First-principles data

r2SCAN gives K₂O₅Sn₂ (C2/m) an enthalpy of formation of -1.7 eV per atom. HSE06 predicts that Ba₃Pd₈Pt (R3̄m) has an enthalpy of formation of -0.6 eV per atom. SOGGA predicts that Ca₃GaIn₂Mg₃ (P6̄2m) has an enthalpy of formation of -0.3 eV per atom. optB88-vdW gives LaRuSn (P4/nmm) (remark: doubtful: it includes the strain energy of another functional's geometry) an enthalpy of formation of -0.5 eV per atom. LDA gives NbS₅Te₃W₃ (P3m1) (remark: doubtful: it includes the strain energy of another functional's geometry) an enthalpy of formation of -0.7 eV per atom. PBEsol gives Cs₃RbS₂ (P4̄m2) an enthalpy of formation of -1.1 eV per atom. r2SCAN gives BiLa₄Te₃ (Cmmm) an enthalpy of formation of -1.7 eV per atom. LDA gives Cr₂IrO₈Sb (Cmmm) (remark: doubtful: it includes the strain energy of another functional's geometry) an enthalpy of formation of -1.8 eV per atom. PET-MAD-S 1.6 (machine-learned potential) predicts that Hf₂NZr (Cmmm) has an enthalpy of formation of -1.0 eV per atom. LDA gives C₂N₂S₂Sn (P1̄) (remark: doubtful: it includes the strain energy of another functional's geometry) an enthalpy of formation of 0.1 eV per atom. BEEF-vdW gives CI₂Y₂ (P3̄m1) an enthalpy of formation of -1.2 eV per atom. optPBE-vdW gives FeH₆Yb₂ (Fm3̄m) (remark: doubtful: it includes the strain energy of another functional's geometry) an enthalpy of formation of -0.6 eV per atom. PBEsol gives AgAu5Cu (Imm2) an enthalpy of formation of 0.0 eV per atom. PBEsol predicts that TiPtNi2Al4 (R3m) has an enthalpy of formation of -0.6 eV per atom. MACE-MPA-0 (machine-learned potential) predicts that O₉Sr₃Ta₂Ti (P3̄m1) has an enthalpy of formation of -3.1 eV per atom. PBEsol gives AlFe₂Re (F4̄3m) an enthalpy of formation of 0.0 eV per atom. vdW-DF2 gives CaFeIrP₂ (I4̄m2) (remark: doubtful: it relaxed to a cell whose proportions differ from the given one's by over 8%) an enthalpy of formation of -0.7 eV per atom. r2SCAN predicts that Ga₂In₂MgSr (P3̄m1) has an enthalpy of formation of -0.3 eV per atom. HSE06 predicts that cubic potassium hexafluoroaluminate (started as Fm-3m) has an enthalpy of formation of -3.3 eV per atom. Measurements on K3AlF6 (I41/a) find a formation enthalpy of -3358.1 kJ/mol. RPA@r2SCAN gives AsF₆Rh (R3̄) an enthalpy of formation of -1.7 eV per atom. MACE-MPA-0 (machine-learned potential) gives Al₄BN₂P₃ (I4̄m2) an enthalpy of formation of -0.7 eV per atom. r2SCAN gives MgSnZn2O4 (P2/m) an enthalpy of formation of -1.6 eV per atom. PBEsol gives CuIn₂MnPt₂Ti₂ (P4̄m2) an enthalpy of formation of -0.4 eV per atom. PBEsol predicts that cubic Laves phase PuRh₂ has an enthalpy of formation of -0.6 eV per atom. In the lab, it shows a formation enthalpy of -180 kJ/mol (298 K, Knudsen effusion mass spectrometry).